Ta₂AsPO₁₀ [C2, monoclinic] / MACE-MPA-0 (machine-learned potential) / bulk modulus K: 66 GPa
Mg₄KAsO₃ [P6̄m2, hexagonal] / WC / conduction-band effective mass: 0.18 m₀
Sb₄Se₃Te₃, S replacing Te (S_Te) (site 3 of 3) in a sheet, site fraction 1/6 / LDA / substitution energy E_sub: -0.2 eV
ZnHg₂Te₃ [Imm2, orthorhombic] / GGA-PBEsol (remark: doubtful: it includes the strain energy of another functional's geometry) / heat of formation: -0.2 eV per atom
(1 0 0) KH₂N surface [P4₂/ncm, tetragonal], film thickness 7.4 Å / GGA-PBEsol / ionization potential: 3.2 eV
PtYSb [F4̄3m, cubic], Pb replacing Sb (Pb_Sb), site fraction 1/8 / PET-OMat-S+D3(BJ) (machine-learned potential) / substitution energy E_sub: 1.1 eV
In₃NPAs [P3m1, trigonal], O replacing N (O_N), site fraction 1/4 / GGA-PBE / substitution energy E_sub: -3.0 eV
CuNaAs [P6₃/mmc, hexagonal], Ti replacing Na (Ti_Na), site fraction 1/8 / GGA-PBEsol (remark: doubtful: it includes the strain energy of another functional's geometry) / substitution energy E_sub: -0.9 eV
Pb4HfZrSn2O12 [Amm2] / SevenNet-l3i5 (machine-learned potential) / highest zone-center phonon frequency of the computed cell: 776.7 cm^-1
(0 1 0) ZrHfCo₄Si₄ surface [C2/m, monoclinic], film thickness 3.7 Å / GGA-PBEsol / N(E) within ~0.2 eV of EF: 0.912 states/eV per atom
AlF₃ [Cmcm, orthorhombic], neutral Al vacancy (V_Al) (site 2 of 2), 24-atom host supercell, F-rich regime / GGA-PBE / formation energy E_f: 3.4 eV
TiSiC₂ [Cm, monoclinic], N replacing C (N_C) (site 3 of 10), site fraction 1/20 / GGA-PBEsol (remark: doubtful) / total spin magnetic moment of the cell: 0.294 μ_B / maximum local spin moment: 0.041 μ_B
Hf2Zr2N3 [R3m], (11-20) surface, 4.8 Å film / r2SCAN+rVV10 / N(E) within ~0.2 eV of EF: 0.633 states/eV per atom
(1 0 0) Zn₃SSe₂ surface [Cmc2₁, orthorhombic], film thickness 5.9 Å / GGA-PBEsol / mean NN distance: 2.346 angstrom / extent of the slab's atomic coordinates along the surface normal: 4.200 angstrom / closest atom–atom distance: 2.316 angstrom
NaLiTaNbO6 [R3] / MACE-MPA-0+D3(BJ) (machine-learned potential) / G_Hill: 65.82 GPa / E_Hill: 164.8 GPa / second-order elastic constant C11: 201.7 GPa / second-order elastic constant C12: 56.11 GPa / second-order elastic constant C13: 68.62 GPa / second-order elastic constant C33: 206.2 GPa
InAlN₂ [R3̄m, rhombohedral] / HSE06@PBE / calculated maximum gap around the Fermi energy: 3.124 eV / calculated energy gap between occupied and unoccupied states: 3.124 eV [measured: Al0.5In0.5N (alloy, wurtzite, P63mc): optical gap 2.56 eV (film, sputtered on sapphire, degenerate n-type 10^20-10^21 cm-3, Burstein-Moss shifted)]
(1 1 1) cubic BaF₂ surface [Fm3̄m, cubic], film thickness 3.6 Å / SevenNet-0 (machine-learned potential) / E_surf: 0.3 J/m2 [measured: surface energy 0.28 J/m² ((111) face, extrapolated to 0 K, cleavage or contact angle)]
(101̄0) wurtzite HgS surface [P6₃mc, hexagonal], film thickness 14.4 Å / r2SCAN+D4 / electron affinity χ: 5.2 eV
(112̄0) Cd₂MgTe₃ surface [P3m1, trigonal], film thickness 9.3 Å / WC / ionization potential: 5.5 eV
Sb₂Se₂Te [R3m, rhombohedral], neutral Sb vacancy (V_Sb) (next to 3 Se and 3 Te), 35-atom supercell, referenced to the pure elements / optB88-vdW / formation energy E_f: 2.0 eV
(1 1 0) chalcopyrite SnZnAs₂ surface, film thickness 4.1 Å / PW91 / ionization potential: 5.0 eV
Cu3Au-type Ni₃Mn, neutral C interstitial defect (Cᵢ), 32-atom host supercell / GGA-PBE / N(E) within ~0.4 eV of EF: 0.875 states/eV per atom / electron spin polarization in an energy window around EF: 7.17 % / total spin magnetic moment of the cell: 37.48 μ_B / maximum local spin moment: 3.238 μ_B
(112̄0) HgCdTe₂ surface [R3m, rhombohedral], film thickness 6.9 Å / GGA-PBEsol / E_surf: 0.2 J/m2
(0 0 1) NiCoFe surface [P2/m, monoclinic], film thickness 18.2 Å / GGA-PBE / net magnetization: 1.7 μB/atom